Relaxed structures from a DFT study of the ligand transfer F* + Al(C2H5)3 → C2H5* + AlF(C2H5)2, which hands C2H5 to the added Al atom (originally bonded to 5 F) on α-AlF3(01-12) with one added AlF3 unit

They can include metastable forms and reference structures, such as a clean host or a free molecule. Learned potentials proposed many of the starting structures, and made any amorphous part.

A slab (Al50C6F147H15), relaxed in r2SCAN+rVV10 with the first 56 atoms held:
218
Lattice="13.872 0 0 0.5614 13.8607 0 0 0 30" pbc="T T F"
F 6.68 0.451 6
F 13.616 0.451 6.001
F 3.353 3.916 6
F 10.285 3.914 6.001
F 6.958 7.379 6.001
F 13.898 7.383 6
F 3.633 10.847 6
F 10.57 10.849 6
F 1.965 0.369 7.363
F 8.901 0.369 7.363
F 3.991 1.794 7.396
F 10.927 1.794 7.397
F 5.574 3.834 7.363
F 12.509 3.834 7.362
F 0.663 5.26 7.395
F 7.6 5.259 7.396
F 2.246 7.3 7.363
F 9.181 7.299 7.362
F 4.272 8.725 7.396
F 11.207 8.725 7.395
F 5.854 10.765 7.363
F 12.791 10.765 7.363
F 0.944 12.19 7.396
F 7.88 12.19 7.396
Al 0.153 0.141 7.579
Al 7.089 0.141 7.579
Al 3.762 3.606 7.579
Al 10.697 3.606 7.58
Al 0.434 7.072 7.579
Al 7.37 7.071 7.579
Al 4.042 10.536 7.579
Al 10.978 10.537 7.579
Al 3.605 0.18 7.966
Al 10.541 0.18 7.967
Al 0.277 3.646 7.966
Al 7.214 3.645 7.967
Al 3.886 7.111 7.966
Al 10.822 7.111 7.965
Al 0.559 10.576 7.966
Al 7.494 10.576 7.966
F 6.93 1.913 8.076
F 13.866 1.913 8.076
F 2.002 3.298 8.083
F 8.938 3.297 8.086
F 3.603 5.378 8.076
F 10.539 5.378 8.075
F 5.611 6.763 8.085
F 12.546 6.763 8.082
F 7.211 8.843 8.075
F 14.147 8.843 8.077
F 2.283 10.227 8.084
F 9.219 10.228 8.083
F 3.883 12.308 8.076
F 10.819 12.308 8.077
F 5.891 13.693 8.084
F 12.827 13.693 8.084
F 11.038 3.35 9.422
F 0.815 6.838 9.402
F 7.736 6.805 9.426
F 4.425 10.247 9.409
F 8.04 13.739 9.424
F 4.089 3.348 9.458
F 11.327 10.304 9.486
F 1.086 13.785 9.461
F 3.285 0.625 9.601
F 10.253 0.583 9.628
F 13.882 4.005 9.613
F 6.945 4.064 9.624
F 3.56 7.53 9.613
F 10.496 7.535 9.61
F 7.204 10.999 9.621
F 14.109 10.964 9.612
F 5.469 0.597 10.841
F 4.561 12.39 10.824
F 12.411 0.614 10.935
F 7.643 2.014 10.91
F 4.261 5.466 10.884
F 11.197 5.486 10.879
F 5.717 7.519 10.874
F 12.656 7.583 10.886
F 0.966 8.928 10.942
F 7.864 8.944 10.899
F 2.41 10.972 10.85
F 9.067 4.096 10.981
F 9.348 11.008 10.987
F 11.505 12.41 10.972
Al 7.219 0.277 11.143
F 0.682 2.018 11.121
F 2.119 4.051 11.075
Al 0.53 7.212 11.121
Al 7.468 7.202 11.143
Al 4.156 10.657 11.117
Al 0.28 0.248 11.221
Al 3.901 3.724 11.211
Al 10.807 3.744 11.151
Al 3.758 0.259 11.297
Al 0.366 3.775 11.348
Al 4.003 7.191 11.342
Al 10.938 7.22 11.341
Al 0.695 10.66 11.336
Al 11.104 10.674 11.273
Al 10.687 0.285 11.374
Al 7.353 3.739 11.384
F 13.94 5.54 11.428
Al 7.627 10.678 11.364
F 12.505 3.374 11.516
F 3.509 2.005 11.644
F 10.395 2.053 11.612
F 5.628 3.357 11.563
F 7.07 5.502 11.625
F 2.247 6.857 11.594
F 9.18 6.88 11.607
F 3.761 8.962 11.61
F 10.676 8.96 11.636
F 12.843 10.306 11.639
F 5.861 10.351 11.601
F 7.363 12.446 11.618
F 14.316 12.391 11.573
F 2.584 13.767 11.589
F 9.486 13.813 11.629
F 6.867 0.745 12.886
F 3.827 4.189 12.945
F 10.68 4.2 12.936
F 14.108 7.489 12.921
F 7.132 7.649 12.886
F 3.832 11.136 12.863
F 13.887 0.448 12.989
F 10.899 11.066 13.027
F 4.777 13.746 12.989
F 11.092 0.083 13.083
F 7.678 3.49 13.133
F 0.387 3.939 13.11
F 4.38 6.929 13.063
F 11.308 6.903 13.051
F 1.156 10.43 13.065
F 7.94 10.396 13.086
F 2.185 0.633 14.248
F 4.314 2.044 14.306
F 11.475 9.025 14.344
F 9.038 0.707 14.383
F 11.247 2.185 14.42
F 2.331 7.508 14.368
F 9.263 7.595 14.408
F 4.51 9.045 14.39
F 5.971 11.033 14.43
F 13.045 11.089 14.446
F 8.127 12.556 14.441
Al 7.314 0.425 14.526
F 2.215 3.405 14.492
F 7.83 5.607 14.498
Al 7.524 7.342 14.539
Al 4.253 10.779 14.498
Al 10.91 3.892 14.626
Al 0.607 7.303 14.601
Al 3.91 0.339 14.719
Al 0.426 0.407 14.735
F 13.916 2.136 14.662
Al 3.968 3.787 14.699
F 5.713 4.065 14.661
F 1.301 12.505 14.703
Al 0.863 10.766 14.845
Al 10.818 0.425 14.897
Al 0.524 3.808 14.894
Al 4.099 7.278 14.883
Al 11.025 7.363 14.855
Al 7.747 10.784 14.916
Al 11.238 10.775 14.854
Al 7.478 3.85 15.009
F 0.895 5.581 15.021
F 9.475 10.446 15.048
F 10.98 12.557 15.044
F 5.653 0.077 15.121
F 9.282 3.523 15.114
F 12.624 4.144 15.13
F 3.726 5.507 15.105
F 10.68 5.568 15.089
F 5.889 6.99 15.109
F 12.827 7.009 15.084
F 0.498 8.988 15.085
F 2.642 10.444 15.129
F 4.108 12.455 15.113
F 12.608 0.079 15.183
F 7.159 2.037 15.204
F 7.369 8.976 15.158
F 1.055 0.832 16.413
F 3.486 0.838 16.382
F 3.585 3.265 16.417
F 10.502 0.884 16.476
F 3.757 7.745 16.451
F 10.785 7.706 16.477
F 7.417 11.208 16.498
F 1.029 3.374 16.576
F 7.338 4.244 16.619
F 0.672 10.954 16.609
H 12.237 9.578 16.735
C 11.704 10.543 16.816
H 12.332 11.438 16.929
Al 2.292 2.083 16.975
H 13.429 7.719 17.488
H 1.244 8.25 17.508
H 9.925 9.652 17.657
C 10.568 10.509 17.84
H 9.958 11.408 17.752
C 14.159 8.319 18.049
Al 13.614 10.214 18.012
F 2.322 2.027 18.603
H 10.905 10.454 18.881
H 13.123 12.393 19.19
H 0.799 6.669 19.404
C 0.467 7.709 19.448
C 13.691 11.498 19.473
H 0.863 11.837 19.524
H 13.407 7.727 20.015
H 1.21 8.259 20.028
H 12.202 10.716 20.88
C 13.25 11.023 20.866
H 13.838 10.168 21.205
H 13.361 11.81 21.615

A slab (Al50C6F147H15), relaxed in r2SCAN+rVV10 with the first 56 atoms held:
218
Lattice="13.872 0 0 0.5614 13.8607 0 0 0 30" pbc="T T F"
F 6.68 0.451 6
F 13.616 0.451 6.001
F 3.353 3.916 6
F 10.285 3.914 6.001
F 6.958 7.379 6.001
F 13.898 7.383 6
F 3.633 10.847 6
F 10.57 10.849 6
F 1.965 0.369 7.363
F 8.901 0.369 7.363
F 3.991 1.794 7.396
F 10.927 1.794 7.397
F 5.574 3.834 7.363
F 12.509 3.834 7.362
F 0.663 5.26 7.395
F 7.6 5.259 7.396
F 2.246 7.3 7.363
F 9.181 7.299 7.362
F 4.272 8.725 7.396
F 11.207 8.725 7.395
F 5.854 10.765 7.363
F 12.791 10.765 7.363
F 0.944 12.19 7.396
F 7.88 12.19 7.396
Al 0.153 0.141 7.579
Al 7.089 0.141 7.579
Al 3.762 3.606 7.579
Al 10.697 3.606 7.58
Al 0.434 7.072 7.579
Al 7.37 7.071 7.579
Al 4.042 10.536 7.579
Al 10.978 10.537 7.579
Al 3.605 0.18 7.966
Al 10.541 0.18 7.967
Al 0.277 3.646 7.966
Al 7.214 3.645 7.967
Al 3.886 7.111 7.966
Al 10.822 7.111 7.965
Al 0.559 10.576 7.966
Al 7.494 10.576 7.966
F 6.93 1.913 8.076
F 13.866 1.913 8.076
F 2.002 3.298 8.083
F 8.938 3.297 8.086
F 3.603 5.378 8.076
F 10.539 5.378 8.075
F 5.611 6.763 8.085
F 12.546 6.763 8.082
F 7.211 8.843 8.075
F 14.147 8.843 8.077
F 2.283 10.227 8.084
F 9.219 10.228 8.083
F 3.883 12.308 8.076
F 10.819 12.308 8.077
F 5.891 13.693 8.084
F 12.827 13.693 8.084
F 11.04 3.354 9.423
F 0.813 6.847 9.407
F 7.742 6.797 9.417
F 4.413 10.249 9.416
F 11.346 10.274 9.438
F 4.09 3.35 9.457
F 1.088 13.78 9.452
F 8.017 13.759 9.479
F 3.314 0.627 9.604
F 10.251 0.603 9.62
F 6.948 4.041 9.629
F 13.875 4.023 9.608
F 3.554 7.534 9.61
F 10.495 7.54 9.61
F 7.177 11.002 9.61
F 14.127 10.951 9.627
F 4.566 12.385 10.825
F 5.486 0.595 10.933
F 12.414 0.619 10.909
F 4.257 5.471 10.873
F 11.197 5.494 10.89
F 5.716 7.521 10.862
F 12.653 7.592 10.883
F 7.867 8.934 10.863
F 2.408 10.975 10.911
F 9.342 10.987 10.917
F 11.517 12.404 10.895
F 7.646 2.001 10.998
F 9.07 4.092 10.967
F 0.955 8.938 10.972
F 0.682 2.029 11.083
F 2.115 4.062 11.065
Al 0.529 7.218 11.127
Al 7.464 7.195 11.127
Al 4.159 10.657 11.128
Al 0.283 0.258 11.21
Al 3.898 3.728 11.21
Al 10.804 3.742 11.151
Al 11.102 10.677 11.167
Al 3.762 0.262 11.304
Al 7.232 0.263 11.267
Al 0.365 3.78 11.342
Al 4 7.192 11.336
Al 10.939 7.225 11.34
Al 7.62 10.662 11.325
Al 10.697 0.284 11.353
Al 7.354 3.733 11.391
F 13.936 5.548 11.435
Al 0.69 10.668 11.383
F 12.503 3.38 11.514
F 3.499 2.013 11.639
F 10.407 2.047 11.624
F 5.624 3.372 11.572
F 7.072 5.508 11.608
F 2.243 6.863 11.599
F 9.182 6.89 11.608
F 3.761 8.96 11.611
F 10.678 8.979 11.62
F 5.869 10.328 11.601
F 12.814 10.324 11.635
F 7.378 12.399 11.643
F 14.302 12.403 11.581
F 2.581 13.769 11.568
F 9.526 13.769 11.623
F 3.809 4.207 12.938
F 10.674 4.218 12.935
F 14.087 7.498 12.929
F 7.131 7.658 12.87
F 3.893 11.13 12.884
F 10.828 11.12 12.917
F 0.021 0.501 12.964
F 6.981 0.615 13.033
F 4.738 13.737 12.985
F 11.138 0.026 13.053
F 7.707 3.552 13.125
F 0.379 3.931 13.106
F 4.384 6.925 13.054
F 11.323 6.958 13.06
F 7.942 10.306 13.057
F 1.068 10.43 13.128
F 2.181 0.662 14.239
F 9.124 0.695 14.337
F 4.306 2.067 14.297
F 9.275 7.619 14.348
F 11.262 2.194 14.393
F 2.329 7.511 14.364
F 4.514 9.045 14.362
F 11.491 9.088 14.395
F 8.105 12.411 14.414
F 2.208 3.428 14.493
F 7.871 5.615 14.495
Al 7.538 7.322 14.511
Al 4.228 10.775 14.536
F 12.956 11.069 14.525
Al 10.909 3.901 14.621
F 5.704 4.13 14.637
Al 0.6 7.327 14.603
Al 11.216 10.829 14.601
F 1.296 12.51 14.605
Al 0.435 0.402 14.719
Al 3.905 0.354 14.704
F 13.906 2.139 14.677
Al 3.968 3.8 14.692
F 5.983 10.981 14.658
Al 7.41 0.365 14.844
Al 10.845 0.439 14.849
Al 7.781 10.716 14.822
Al 0.519 3.811 14.893
Al 4.099 7.282 14.868
Al 11.021 7.374 14.87
Al 7.468 3.856 14.988
F 0.866 5.598 15.015
F 9.541 10.43 15.043
Al 0.838 10.791 14.993
F 5.592 0.045 15.08
F 12.612 0.059 15.128
F 7.126 2.115 15.102
F 9.298 3.531 15.14
F 12.615 4.155 15.132
F 3.714 5.522 15.106
F 10.681 5.59 15.092
F 5.906 7 15.085
F 12.81 7.045 15.117
F 4.08 12.455 15.106
F 10.985 12.508 15.055
F 0.503 8.972 15.164
F 7.418 8.959 15.166
F 2.638 10.427 15.153
F 1.053 0.832 16.403
F 3.482 0.847 16.375
F 3.583 3.274 16.412
F 3.802 7.764 16.439
F 10.598 0.831 16.462
F 10.693 7.797 16.456
F 1.024 3.383 16.577
F 7.334 4.273 16.6
F 7.669 10.995 16.58
F 0.58 11.084 16.612
H 11.21 10.23 16.668
H 9.26 13.203 16.698
C 8.327 13.79 16.801
H 7.401 13.214 16.937
Al 2.287 2.083 16.965
H 11.808 11.882 17.147
C 11.428 10.928 17.505
H 8.694 1.729 17.555
C 7.873 1.066 17.818
H 6.957 1.659 17.815
H 5.342 11.896 17.947
H 12.257 10.435 18.015
Al 8.444 11.87 17.989
C 10.193 11.082 18.398
H 5.762 13.527 18.463
F 2.334 2.032 18.595
H 8.039 0.734 18.848
H 9.92 10.089 18.786
C 5.694 12.489 18.799
H 10.515 11.632 19.293
C 7.038 11.972 19.334
H 4.903 12.455 19.551
H 6.904 10.964 19.748
H 7.353 12.584 20.187

A slab (Al50C6F147H15), relaxed in r2SCAN+rVV10 with the first 56 atoms held:
218
Lattice="13.872 0 0 0.5614 13.8607 0 0 0 30" pbc="T T F"
F 6.68 0.451 6
F 13.616 0.451 6.001
F 3.353 3.916 6
F 10.285 3.914 6.001
F 6.958 7.379 6.001
F 13.898 7.383 6
F 3.633 10.847 6
F 10.57 10.849 6
F 1.965 0.369 7.363
F 8.901 0.369 7.363
F 3.991 1.794 7.396
F 10.927 1.794 7.397
F 5.574 3.834 7.363
F 12.509 3.834 7.362
F 0.663 5.26 7.395
F 7.6 5.259 7.396
F 2.246 7.3 7.363
F 9.181 7.299 7.362
F 4.272 8.725 7.396
F 11.207 8.725 7.395
F 5.854 10.765 7.363
F 12.791 10.765 7.363
F 0.944 12.19 7.396
F 7.88 12.19 7.396
Al 0.153 0.141 7.579
Al 7.089 0.141 7.579
Al 3.762 3.606 7.579
Al 10.697 3.606 7.58
Al 0.434 7.072 7.579
Al 7.37 7.071 7.579
Al 4.042 10.536 7.579
Al 10.978 10.537 7.579
Al 3.605 0.18 7.966
Al 10.541 0.18 7.967
Al 0.277 3.646 7.966
Al 7.214 3.645 7.967
Al 3.886 7.111 7.966
Al 10.822 7.111 7.965
Al 0.559 10.576 7.966
Al 7.494 10.576 7.966
F 6.93 1.913 8.076
F 13.866 1.913 8.076
F 2.002 3.298 8.083
F 8.938 3.297 8.086
F 3.603 5.378 8.076
F 10.539 5.378 8.075
F 5.611 6.763 8.085
F 12.546 6.763 8.082
F 7.211 8.843 8.075
F 14.147 8.843 8.077
F 2.283 10.227 8.084
F 9.219 10.228 8.083
F 3.883 12.308 8.076
F 10.819 12.308 8.077
F 5.891 13.693 8.084
F 12.827 13.693 8.084
F 11.037 3.352 9.422
F 0.815 6.835 9.401
F 7.737 6.805 9.427
F 4.423 10.248 9.41
F 8.04 13.739 9.424
F 4.09 3.348 9.458
F 11.328 10.303 9.483
F 1.086 13.781 9.46
F 3.286 0.625 9.601
F 10.251 0.584 9.627
F 13.882 4.014 9.611
F 6.946 4.064 9.624
F 3.559 7.53 9.612
F 10.496 7.531 9.611
F 7.203 10.999 9.621
F 14.113 10.966 9.614
F 5.47 0.598 10.84
F 4.561 12.39 10.824
F 12.412 0.611 10.928
F 7.644 2.016 10.911
F 4.259 5.466 10.882
F 11.199 5.486 10.884
F 5.717 7.519 10.871
F 12.655 7.581 10.881
F 0.966 8.928 10.934
F 7.865 8.944 10.899
F 2.41 10.971 10.857
F 9.067 4.098 10.984
F 9.349 11.008 10.982
F 11.505 12.41 10.972
Al 7.22 0.278 11.144
F 0.682 2.018 11.107
F 2.119 4.051 11.073
Al 0.53 7.213 11.118
Al 7.468 7.202 11.144
Al 4.157 10.657 11.119
Al 0.28 0.247 11.218
Al 3.901 3.724 11.21
Al 10.807 3.744 11.151
Al 3.758 0.259 11.297
Al 0.367 3.774 11.346
Al 4.003 7.191 11.341
Al 10.938 7.219 11.345
Al 0.696 10.657 11.341
Al 11.104 10.673 11.268
Al 10.687 0.287 11.37
Al 7.353 3.74 11.385
F 13.944 5.542 11.439
Al 7.628 10.679 11.363
F 12.505 3.373 11.512
F 3.509 2.006 11.643
F 10.395 2.055 11.608
F 5.628 3.357 11.562
F 7.07 5.503 11.625
F 2.245 6.86 11.596
F 9.181 6.879 11.61
F 3.762 8.961 11.611
F 10.676 8.959 11.633
F 12.843 10.304 11.635
F 5.862 10.351 11.601
F 7.364 12.447 11.617
F 14.32 12.389 11.583
F 2.585 13.768 11.588
F 9.488 13.814 11.629
F 6.868 0.747 12.885
F 3.827 4.189 12.945
F 10.684 4.197 12.94
F 14.094 7.513 12.916
F 7.132 7.65 12.886
F 3.833 11.135 12.865
F 13.886 0.462 12.982
F 10.899 11.056 13.021
F 4.779 13.746 12.988
F 11.098 0.099 13.077
F 7.678 3.492 13.134
F 0.386 3.925 13.107
F 4.387 6.927 13.059
F 11.315 6.908 13.057
F 1.149 10.403 13.074
F 7.941 10.399 13.084
F 2.187 0.634 14.245
F 4.315 2.044 14.305
F 2.331 7.503 14.338
F 9.038 0.72 14.381
F 11.245 2.187 14.441
F 9.263 7.595 14.403
F 4.51 9.046 14.388
F 11.48 9.028 14.353
F 5.972 11.036 14.427
F 8.131 12.56 14.441
Al 7.315 0.429 14.526
F 2.214 3.404 14.49
F 7.827 5.609 14.499
Al 7.524 7.345 14.54
Al 4.254 10.78 14.5
F 13.048 11.07 14.451
Al 10.911 3.897 14.631
Al 0.609 7.308 14.586
Al 3.911 0.34 14.718
Al 0.427 0.403 14.729
F 13.911 2.132 14.67
Al 3.967 3.787 14.699
F 5.711 4.067 14.661
F 1.301 12.501 14.669
Al 11.231 10.773 14.845
Al 10.817 0.424 14.891
Al 0.524 3.805 14.892
Al 4.096 7.277 14.876
Al 11.026 7.37 14.868
Al 0.867 10.76 14.86
Al 7.746 10.787 14.915
Al 7.476 3.853 15.01
F 0.893 5.584 15.005
F 9.472 10.441 15.046
F 10.967 12.558 15.001
F 5.655 0.079 15.12
F 9.282 3.531 15.118
F 12.627 4.149 15.128
F 3.724 5.506 15.101
F 10.686 5.573 15.096
F 5.887 6.995 15.111
F 12.837 7.025 15.108
F 2.647 10.448 15.134
F 4.111 12.456 15.113
F 12.608 0.068 15.176
F 7.159 2.04 15.205
F 0.531 8.972 15.153
F 7.368 8.979 15.157
F 1.056 0.823 16.408
F 3.487 0.837 16.38
F 3.582 3.263 16.417
F 3.731 7.743 16.438
F 10.507 0.844 16.482
F 10.766 7.723 16.482
F 7.417 11.214 16.497
F 1.029 3.373 16.575
F 7.334 4.246 16.62
F 0.686 11.009 16.609
H 12.343 9.734 16.807
C 11.7 10.628 16.809
H 12.228 11.598 16.82
Al 2.29 2.079 16.975
H 10.009 9.651 17.72
H 9.904 11.411 17.735
C 10.583 10.566 17.853
H 14.014 8.355 18.117
Al 13.509 10.842 18.113
H 13.442 13.37 18.176
F 2.317 2.016 18.603
C 13.927 9.112 18.909
H 10.933 10.578 18.892
C 13.591 12.601 18.947
H 2.214 9.402 19.146
H 0.754 12.743 19.288
H 13.086 8.772 19.524
C 1.342 9.135 19.749
H 11.589 12.848 19.787
C 12.63 12.864 20.116
H 1.556 8.165 20.204
H 1.276 9.864 20.56
H 12.806 13.839 20.576
H 12.732 12.113 20.903

A slab (Al49C2F146H5), relaxed in r2SCAN+rVV10 with the first 56 atoms held:
202
Lattice="13.872 0 0 0.5614 13.8607 0 0 0 30" pbc="T T F"
F 6.68 0.451 6
F 13.616 0.451 6.001
F 3.353 3.916 6
F 10.285 3.914 6.001
F 6.958 7.379 6.001
F 13.898 7.383 6
F 3.633 10.847 6
F 10.57 10.849 6
F 1.965 0.369 7.363
F 8.901 0.369 7.363
F 3.991 1.794 7.396
F 10.927 1.794 7.397
F 5.574 3.834 7.363
F 12.509 3.834 7.362
F 0.663 5.26 7.395
F 7.6 5.259 7.396
F 2.246 7.3 7.363
F 9.181 7.299 7.362
F 4.272 8.725 7.396
F 11.207 8.725 7.395
F 5.854 10.765 7.363
F 12.791 10.765 7.363
F 0.944 12.19 7.396
F 7.88 12.19 7.396
Al 0.153 0.141 7.579
Al 7.089 0.141 7.579
Al 3.762 3.606 7.579
Al 10.697 3.606 7.58
Al 0.434 7.072 7.579
Al 7.37 7.071 7.579
Al 4.042 10.536 7.579
Al 10.978 10.537 7.579
Al 3.605 0.18 7.966
Al 10.541 0.18 7.967
Al 0.277 3.646 7.966
Al 7.214 3.645 7.967
Al 3.886 7.111 7.966
Al 10.822 7.111 7.965
Al 0.559 10.576 7.966
Al 7.494 10.576 7.966
F 6.93 1.913 8.076
F 13.866 1.913 8.076
F 2.002 3.298 8.083
F 8.938 3.297 8.086
F 3.603 5.378 8.076
F 10.539 5.378 8.075
F 5.611 6.763 8.085
F 12.546 6.763 8.082
F 7.211 8.843 8.075
F 14.147 8.843 8.077
F 2.283 10.227 8.084
F 9.219 10.228 8.083
F 3.883 12.308 8.076
F 10.819 12.308 8.077
F 5.891 13.693 8.084
F 12.827 13.693 8.084
F 11.035 3.353 9.426
F 0.812 6.845 9.406
F 7.741 6.805 9.427
F 4.417 10.25 9.418
F 11.349 10.275 9.431
F 8.044 13.734 9.424
F 4.088 3.347 9.458
F 1.081 13.784 9.462
F 3.294 0.619 9.603
F 10.252 0.603 9.624
F 13.891 4.014 9.613
F 6.956 4.063 9.626
F 3.562 7.528 9.613
F 10.497 7.538 9.611
F 7.183 10.992 9.619
F 14.118 10.95 9.625
F 5.478 0.588 10.846
F 4.565 12.383 10.83
F 12.408 0.613 10.941
F 7.656 2.008 10.91
F 4.264 5.463 10.88
F 11.199 5.493 10.894
F 5.721 7.515 10.871
F 12.652 7.59 10.886
F 7.868 8.94 10.902
F 2.403 10.965 10.891
F 9.339 10.999 10.896
F 11.502 12.413 10.893
F 9.075 4.091 10.989
F 0.947 8.934 10.967
Al 7.225 0.273 11.143
F 0.688 2.021 11.099
F 2.125 4.053 11.091
Al 0.53 7.213 11.129
Al 7.467 7.197 11.146
Al 4.155 10.653 11.133
Al 0.285 0.252 11.226
Al 3.907 3.72 11.216
Al 10.813 3.742 11.157
Al 11.093 10.679 11.15
Al 3.762 0.253 11.304
Al 4.006 7.186 11.344
Al 10.94 7.227 11.345
Al 10.692 0.285 11.369
Al 7.359 3.733 11.386
Al 0.371 3.774 11.353
F 13.94 5.541 11.432
Al 0.688 10.662 11.38
Al 7.626 10.671 11.359
F 12.508 3.368 11.504
F 3.515 2.001 11.642
F 10.404 2.045 11.633
F 5.638 3.346 11.552
F 7.08 5.498 11.627
F 2.246 6.859 11.594
F 9.186 6.888 11.611
F 3.768 8.955 11.612
F 10.675 8.987 11.617
F 5.871 10.346 11.618
F 12.802 10.336 11.634
F 7.381 12.436 11.621
F 14.304 12.398 11.58
F 2.587 13.763 11.586
F 9.497 13.798 11.62
F 6.897 0.733 12.889
F 3.86 4.184 12.946
F 10.698 4.206 12.94
F 14.091 7.491 12.925
F 7.136 7.647 12.888
F 3.845 11.126 12.875
F 10.794 11.155 12.894
F 13.888 0.484 12.977
F 4.793 13.74 12.989
F 11.073 0.004 13.089
F 7.686 3.487 13.133
F 0.366 3.93 13.114
F 4.395 6.921 13.057
F 11.318 6.965 13.064
F 1.062 10.419 13.119
F 8.003 10.395 13.087
F 2.2 0.625 14.233
F 4.327 2.035 14.297
F 2.333 7.483 14.342
F 9.062 0.622 14.408
F 11.24 2.165 14.387
F 9.273 7.589 14.371
F 4.507 9.035 14.389
F 11.445 9.095 14.408
F 5.983 10.997 14.439
F 8.137 12.527 14.427
Al 7.324 0.404 14.533
F 2.222 3.429 14.469
F 7.839 5.601 14.512
Al 7.534 7.334 14.541
Al 4.244 10.769 14.518
Al 11.187 10.835 14.548
F 12.937 11.027 14.507
Al 10.925 3.88 14.629
Al 0.607 7.313 14.602
F 1.275 12.498 14.596
Al 3.914 0.336 14.724
Al 0.447 0.391 14.736
F 13.928 2.125 14.673
Al 3.974 3.774 14.708
F 5.728 4.047 14.673
Al 10.848 0.414 14.914
Al 0.537 3.795 14.906
Al 4.096 7.272 14.88
Al 11.018 7.361 14.886
Al 7.755 10.777 14.927
Al 7.488 3.838 15.015
F 0.866 5.587 15.022
Al 0.834 10.778 14.988
F 5.672 0.066 15.117
F 9.297 3.518 15.112
F 12.623 4.122 15.145
F 3.747 5.501 15.098
F 10.693 5.568 15.091
F 5.902 7.007 15.112
F 12.813 7.046 15.102
F 2.644 10.449 15.141
F 9.554 10.496 15.117
F 4.133 12.449 15.112
F 12.61 0.075 15.161
F 7.199 2.018 15.197
F 0.524 8.959 15.156
F 7.427 8.979 15.158
F 11.055 12.475 15.162
F 1.067 0.797 16.401
F 3.51 0.823 16.379
F 3.596 3.254 16.407
F 3.747 7.726 16.445
F 10.509 0.899 16.473
F 10.715 7.764 16.473
F 7.455 11.209 16.505
F 1.037 3.375 16.576
F 7.361 4.217 16.629
F 0.553 11.075 16.599
Al 2.302 2.055 17.064
C 2.331 1.942 18.981
H 2.808 13.619 19.139
H 3.879 0.409 19.207
H 1.316 2.121 19.353
H 2.935 2.759 19.39
C 2.846 0.593 19.51
H 2.817 0.55 20.601
